G0W0 with spin-orbit coupling run on N2 Se1 Zr2 in P6₃/mmc finished: theoretical E_g = 1.17 eV
r2SCAN meta-GGA run on Be2InSbN4 in Pmn21 finished: phononic thermal conductivity κ_ph parallel to the crystallographic a axis at 300 K from the BTE at the r2SCAN level = 12.24 W/(m·K), lattice thermal cond. κ_latt ∥ b (T = 300 K, r2SCAN, Boltzmann eq.) = 9.85 W/(m·K), lattice thermal conductivity along [001] at 300 K obtained by solving the BTE with r2SCAN force constants = 13.36 W/(m·K), MFP below which phonons contribute 50% of κ_lat at 300 K (r²SCAN, BTE) = 90.0 nm, r2SCAN-BTE orientationally averaged lattice thermal conductivity at 300 K in the isotopically pure limit = 11.90 W/(m·K), four-phonon scattering fraction for heat-carrying modes at 300 K from the Boltzmann transport equation with r2SCAN = 3.6 %
DFT (PBEsol) run on technetium germanide (Tc₂Ge) in Pnma finished: E_form = -0.01 eV per atom
AMSET without the carriers' screening of phonons (r2SCAN's bands fitted to HSE06's, with spin-orbit coupling) run on lanthanum molybdenum oxide (La₆MoO₁₂) in R3̄ finished: electron mobility at 900 K (AMSET) = 0.0 cm2/V·s, maximum n-type power factor at 900 K (AMSET) = 0.2 μW/(cm K²), AMSET-predicted Seebeck coefficient α at 900 K for 10¹⁹ cm⁻³ electron doping = -614 μV K⁻¹, maximum n-type thermoelectric figure of merit at 900 K for an assumed κ_L = 0.02, second-best-axis μ_n at 900 K computed with AMSET = 0.0 cm2/V·s, polar optical phonon scattering rate of electrons in the pure crystal at 900 K = 262.9 per ps
r2SCAN+U run on beta-ferrous sulphate finished: maximum on-site magnetic moment = 3.44 μB, magnetisation μ_0M = 0.00 T, energy gain of the FM state over the most stable alternative spin configuration = -4 meV per magnetic atom [experiment: FeSO4 (CrVO4 type, Cmcm): ordered moment 4.1 μB (for Fe)]
r2SCAN meta-GGA run on sodium mercury oxide (Na₂HgO₂) in I4/mmm finished: shear modulus G = 25 GPa, Young's modulus E = 64 GPa
the Boltzmann equation for a metal (on r2SCAN's electron-phonon coupling, with PBEsol's spin-orbit correction) run on HfNb2C2 in R-3m, spin-orbit: if heavy finished: resistivity due to phonon scattering at 300 K, calculated with the r2SCAN functional and any correction for spin-orbit interaction = 17.83 uOhm cm, lowest principal value of ρ_e-ph at 300 K from r2SCAN with any correction for spin-orbit interaction = 16.87 uOhm cm, resistivity anisotropy ρ_max/ρ_min (r2SCAN, with any spin-orbit correction) = 1.19, r2SCAN electron mean free path at 300 K, including any spin-orbit correction = 13.3 nm, r2SCAN Drude scattering time τ of electrons at 300 K, including any SOC correction = 21.1 fs, line resistivity at 8 nm linewidth and 300 K (square cross-section, r2SCAN with any spin-orbit coupling correction) = 41.1 uOhm cm
r2SCAN meta-GGA run on lead indium chloride (Pb₂In₃Cl₇) in Cmc2₁ finished: mass per unit volume = 4.27 g/cc, decomposition energy ΔE_d (compound minus competing phases) = 45 meV/atom, E_coh = 2.97 eV per atom
r2SCAN meta-GGA run on intermetallic Sc₂ZrCo in Cmcm finished: average volume per atom = 20.1 A^3/atom
r2SCANh run on Na2Ti3O7 in P21/m finished: E_form = -3.05 eV per atom [experiment: formation enthalpy -3481.9 kJ/mol (monoclinic, 298 K)]
r2SCAN meta-GGA run on lanthanum tantalum nitride (LaTaN₃) in P2₁/c finished: magnetic moment = 0.00 μB per atom
DD-RSH-CAM with spin-orbit coupling run on MgCd2Te3 in Imm2 finished: theoretical E_g = 2.28 eV